Task: estimate the PBEsol result for the (001) monoclinic CoCu2Al8 surface (C2/m) (14.9 Å thin film).
Answer: density of states within about 0.2 eV of the Fermi energy 0.337 states/eV per atom